Computed values

Compound & Symmetry & Case & Functional & Result \\
\hline
Zn4P6N12O & I-43m, cubic & Sb atom occupying a P lattice site (Sb_P), 1-in-12 replacement & MS1 & calculated maximum gap around the Fermi energy 3.167 eV; calculated energy of the lowest unoccupied state relative to the highest occupied state 3.167 eV \\
Rb2PdSSe & Cmc2_1, orthorhombic & neutral Se-on-S antisite (Se_S), calculated in a cell of 30 atoms & HSE06 hybrid DFT & calculated maximum gap around the Fermi energy 2.105 eV; calculated energy of the lowest unoccupied state relative to the highest occupied state 2.105 eV \\
MgAg2SiSSe3 & Cm & Au substituting for Ag, 1 in 8 & r2SCAN meta-GGA & calculated maximum gap around the Fermi energy 1.423 eV; calculated energy of the lowest unoccupied state relative to the highest occupied state 1.423 eV \\
Co3C2Se2O10 & C2/m, monoclinic & - & HSE06 hybrid DFT & calculated maximum gap around the Fermi energy 3.445 eV; calculated energy of the lowest unoccupied state relative to the highest occupied state 3.445 eV; largest atomic spin magnetic moment 2.745 Bohr magnetons \\
CaAl2Se4 & Cccm, orthorhombic & - & DFT (PBEsol) & calculated maximum gap around the Fermi energy 2.766 eV; calculated energy of the lowest unoccupied state relative to the highest occupied state 2.766 eV \\
KAuBr6 & P-1, triclinic & - & mBEEF & calculated maximum gap around the Fermi energy 1.709 eV; calculated energy of the lowest unoccupied state relative to the highest occupied state 1.709 eV \\
In2PbBr6 & R3 & - & HSE12 & calculated maximum gap around the Fermi energy 3.317 eV; calculated energy of the lowest unoccupied state relative to the highest occupied state 3.317 eV \\
GaBNP & - & atomically thin sheet & HISS & calculated maximum gap around the Fermi energy 2.606 eV; calculated energy of the lowest unoccupied state relative to the highest occupied state 2.606 eV \\